Calculated properties

PBE0-D3(BJ)//ωB97X-D3(BJ) predicts that gaseous Mo(OH)3⁺ (triplet, cation of: trihydroxomolybdenum) (remark: a ground state's spin is unsure) has an electronic energy of the singlet state with respect to the triplet state of 0.26 eV.